When the gas-phase ion-pair formation e⁻ + SiCl2(C2H4) → SiCl2⁻ + C2H4⁺ + e⁻ is calculated with PBE0-D3(BJ)//ωB97X-D3(BJ) (remark: not checked against measurements), the thermochemical threshold energy at 0 K is 10.07 eV.

When vacant O site near the boundary between non-crystalline Al<sub>2</sub>O<sub>3</sub> and non-crystalline InGaZnO<sub>4</sub> (2.5 Å deep in the a-InGaZnO<sub>4</sub> layer measured from interface 2, bonded to 1 Ga, 2 In and 1 Zn) is calculated with r2SCAN (remark: one site in one model; a metastable level in HSE06; the glass itself may hold the carrier; a nearby site is lower; a lower state of another sort isn't counted; not converged with the cell's size; the same calculation in HSE06 missed its lab check), the transition level above valence band of amorphous InGaZnO4 (+1/0) is 0.54 eV.

When the reaction Si-CH3 + H2O → Si-OH + CH4 of one molecule with one Si-CH3 bond in porous carbon-doped oxide (SiCOH) with a methyl-to-silicon ratio of 2:3 (Si<sub>27</sub>C<sub>18</sub>O<sub>45</sub>H<sub>54</sub> supercell) (attack on Si bonded to 3 O and 1 C, cleaving one 1.84 Å bond to C that carries 3 H and 1 Si, at 110°, 111° and 111° to that bond, site chosen for low product energy) is calculated with rev-vdW-DF2 on r2SCAN+rVV10 geometries (remark: the same calculation in r2SCAN+rVV10 missed its lab check on reaction energies; the glass is a bond-switching model), the reaction energy (from the free gas and the empty glass, with the by-product removed to the gas, negative if favourable) is -1.17 eV.

When polar orthorhombic (Pca21) HfO2 with V on 12.5% of the cation sites and compensating vacancies on 3.12% of the cation sites (stress-free, one quasi-random Hf27V4O64 cell) is calculated with r2SCAN+rVV10, the mean Born effective charge of V is 5.24 e, the mean Born effective charge of Hf is 5.30 e and the mean Born effective charge of O is -2.56 e.

We ran rev-vdW-DF2 on the reaction SiClF2* → SiClF* + F* on Si-terminated IrSi(011) (axes b < a < c) (remark: this method missed its lab check) and found that its activation barrier from the adsorbed reactant is 0.28 eV.

We ran r2SCAN+rVV10 on a 5-atom Co cluster on Pt(111) (lowest form found, unreacted with the surface) (remark: this method missed its lab check; the program warned about an electronic state) and found that its binding energy per atom against free atoms (positive if bound) is 4.40 eV and its energy to split into adsorbed clusters of 3 and 2 atoms is 0.67 eV.

When gaseous AlEt3(py) (py: pyridine) is calculated with PBE0-D3(BJ), the dipole moment is 6.55 D, the HOMO energy is -6.06 eV, the theoretical HOMO-LUMO gap is 4.00 eV, the zero-point energy is 747.7 kJ/mol, the standard entropy at 298 K is 553 J/(mol K) and the harmonic wavenumber of the strongest infrared band is 3015 cm-1.

When Ge on C's site next to a vacancy of C in C [Fd-3m] (net spin 1 μB at charge +1 and 2 μB at charge 0) is calculated with r2SCAN (remark: such values missed their lab check), the relaxation energy (charge +1, from the geometry of charge 0) is 0.03 eV, the Huang Rhys factor (charge +1, from the geometry of charge 0) is 0.24, the effective phonon energy (charge +1, along the +1/0 configuration coordinate) is 126 meV, the relaxation energy (charge 0, from the geometry of charge +1) is 0.03 eV, the Huang Rhys factor (charge 0, from the geometry of charge +1) is 0.25 and the effective phonon energy (charge 0, along the +1/0 configuration coordinate) is 130 meV.